DFT results

HSEsol gives neutral Va_{Al} in AlV2N (No. 166) (supercell size: 28 atoms) an electronic density of states near the Fermi level (within about 0.4 eV) of 0.637 states/eV per atom.
HISS predicts that Mn4UP2 (No. 136) has an electronic density of states near the Fermi level (within about 0.4 eV) of 0.337 states/eV per atom.
rev-vdW-DF2 gives Hf substituting for Ta (site 1 of 2) in Ta4SnC2As (P-6m2) (1 in 16) an electronic density of states near the Fermi level (within about 0.4 eV) of 0.396 states/eV per atom.
r2SCAN predicts that Ga2Cu2ScY (No. 164) has a cell length a of 4.257 angstrom and a lattice parameter c of 6.797 angstrom.
HSE06 predicts that the (110) surface plane of Fe2La2P2N (No. 12) (10.4 Å slab) (remark: doubtful: it includes the strain energy of another functional's geometry) has an E_surf of 1.2 J/m^2.
optB86b-vdW predicts that GaNi5Ir2 (No. 69) has an electronic density of states near the Fermi level (within about 0.4 eV) of 1.358 states/eV per atom.
PBEsol predicts that the (100) surface plane of In5Pt (No. 140) (3.5 Å slab) has an E_surf of 0.7 J/m^2.
r2SCAN+SOC gives Mo substituting for Sb (site 2 of 2) in La8Sb5Te (I-4) (1 in 10) (remark: doubtful: it includes the strain energy of another functional's geometry) a substitution energy E_sub of 4.4 eV.
WC gives Co3Mn2Ta (No. 65) an electronic density of states near the Fermi level (within about 0.4 eV) of 0.632 states/eV per atom, a DOS spin polarization near EF of 25.12 % and a largest local spin magnetic moment μ_spin of 3.088 Bohr magnetons.
r2SCAN gives Pt_{Zn} (site 1 of 2) in 4H-ZnS (1/16 substitution) a cell length a of 3.820 angstrom, a lattice parameter c of 12.44 angstrom, an average bond length at the dopant site (4 nearest neighbors) of 2.373 angstrom and a change in average atomic volume of 0.334 %.
HSE06 predicts that ScYCS (No. 160) (remark: doubtful: it includes the strain energy of another functional's geometry) has a ΔHf of -1.5 eV per atom.
PBEsol gives MnRh5Cu2 (I4/mmm) a calculated energy band gap of 0.0 eV.
HSE06 predicts that CoFeSi (No. 62) has an electronic density of states near the Fermi level (within about 0.4 eV) of 0.257 states/eV per atom, a DOS spin polarization near EF of -20.00 % and a largest local spin magnetic moment μ_spin of 3.017 Bohr magnetons.
r2SCAN gives In_{Fe} in cubic FeBaO3 (1/8 substitution) a substitution energy E_sub of -0.1 eV.
optB88-vdW predicts that Cd_{Zn} (6-fold site) in Zn2Sc (No. 194) (1/24 substitution) (remark: doubtful: it includes the strain energy of another functional's geometry) has a substitution energy E_sub of 0.4 eV.
PBEsol predicts that ReNb3Se8 (No. 8) has an electronic density of states near the Fermi level (within about 0.4 eV) of 0.444 states/eV per atom and a largest local spin magnetic moment μ_spin of 0.000 Bohr magnetons.